Simulation summary

* PtMoSe3Te, freestanding sheet: r2SCAN (remark: doubtful) IP 5.59 eV
* InCl, freestanding sheet, same cell size and shape as InBr: RPBE IP 5.28 eV
* WMoO6, sheet, +2.4% biaxial strain in its plane: LDA+U (remark: doubtful) IP 8.22 eV
* In8Te4Se3S, freestanding sheet, ε_biax = +3% in plane: PBE0@PBE (remark: doubtful) IP 6.16 eV
* MoS2, freestanding sheet, ε_biax = -1.2% in plane: LDA IP 5.97 eV
* SnSe, freestanding sheet, ε_biax = -2% in plane: revPBE (remark: doubtful: the cell's symmetry or starting geometry may have kept it from a lower structure) IP 4.08 eV
* GeAsSe, sheet, +2% uniaxial strain in its plane, at right angles to a shortest lattice vector: PBEsol IP 5.69 eV
* ordered Cd0.5Mg0.5Cl2, freestanding sheet, ε_biax = +3.2% in plane: RPBE IP 8.07 eV
* BiSbCl6, sheet: HSE06 IP 7.74 eV
* GeBi2Te4, freestanding sheet: HSE06@PBE (remark: doubtful) IP 4.85 eV
* As2Se3, sheet: PBEsol IP 5.24 eV
* ordered MoSe1.5Te0.5, freestanding sheet: r2SCAN (remark: doubtful) IP 5.17 eV
* InCl3, sheet: r2SCANh IP 9.11 eV
* GeSb2Se2Te2, freestanding sheet: rev-vdW-DF2 (remark: doubtful) IP 5.29 eV
* CdI2, freestanding sheet, ε_biax = +1% in plane: LDA IP 6.43 eV
* InS, freestanding sheet: LDA IP 6.55 eV
* Sc2SeTe2, freestanding sheet: PBEsol (remark: doubtful) IP 5.26 eV
* In6Te3SeS2, freestanding sheet: r2SCAN (remark: doubtful) IP 5.86 eV
* SnPbSSe, freestanding sheet: AM05 (remark: doubtful) IP 3.74 eV
* Bi3SbTe6, freestanding sheet: HSE06 IP 5.57 eV
* GeSb2Te4, freestanding sheet, uniaxial strain εyy = -0.5%, y in-plane and ⊥ shortest lattice vector: r2SCAN (remark: doubtful) IP 4.65 eV
* WSSe, freestanding sheet, ε_biax = +1% in plane: r2SCAN+SOC (remark: doubtful) IP 5.10 eV
* ScSb3Se2Te4, freestanding sheet: HSE06 (remark: doubtful) IP 5.16 eV
* GeTe, freestanding sheet: PBEsol IP 4.09 eV
* ordered HfSe1.5S0.5, freestanding sheet, -1.6% uniaxial strain along the shortest lattice vector: PBE IP 5.54 eV
* SrBiSe2F, freestanding sheet: PBEsol IP 5.24 eV
* HfPt2SSe5, freestanding sheet, +1% uniaxial strain along the shortest lattice vector: PW91 (remark: doubtful) IP 5.60 eV
* ordered MoS1.5Se0.5, freestanding sheet, ε_biax = +1% in plane: HSE06 (remark: doubtful) IP 6.38 eV
* SnTe, sheet, -0.75% uniaxial strain in its plane, at right angles to a shortest lattice vector: RPBE (remark: doubtful: the k-points may have missed a band edge, or a crossing of bands) IP 3.76 eV
* ScTeCl, freestanding sheet, uniaxially strained by +2% along a shortest lattice vector, transverse dimensions unchanged: PBEsol IP 6.93 eV
* W2MoTe2SSe3, freestanding sheet, ε_biax = +0.75% in plane: HSE06@PBE (remark: doubtful) IP 5.11 eV
* Bi2SeTe2, sheet: LDA (remark: doubtful) IP 5.93 eV